First-principles data

Ca4Cu2Te3 (P-3m1) by DFT (PBEsol) -> ΔE_f -1.1 eV atom⁻¹
FeGe16Si6O44(PO4) (P1), (1-10) surface by DFT (r2SCAN) (remark: may be polar) -> surface energy σ 1.1 J m-2
Rb2NaInBi2 (Ibam) by r2SCAN+rVV10 -> mass per unit volume 5.31 g/cc, formation energy with respect to competing phases -62 meV per atom, cohesive energy per atom 2.28 eV atom⁻¹
Ge3Ir2S3 (R-3, #148), (02-21) slab by DFT (r2SCAN) -> WF 4.7 eV
OsIrZnAl2 (I4mm, #107) by DFT (r2SCAN) -> mass per unit volume 12.31 g/cc, formation energy with respect to competing phases 102 meV per atom, cohesive energy per atom 5.31 eV atom⁻¹, electronic DOS g(E_F) 0.23 per eV per atom
thorium ditelluride (P-3m1, #164) by G0W0 with spin-orbit coupling -> calculated VBM–CBM gap 1.9 eV
PbMg4Zn14Sn3Te2O32 (C2, #5), substitutional lithium impurity at the zinc site (LiZn) by the study of a defect (r2SCAN, against HSE06's band edges, with one trapped carrier's self-interaction removed) -> formation energy of the dopant with the Fermi level at midgap 0.56 eV
Fe2Pt (I4/mmm, #139), (110) slab, slab: large by DFT (r2SCAN) -> r²SCAN ΔE_ads(F) -1.19 eV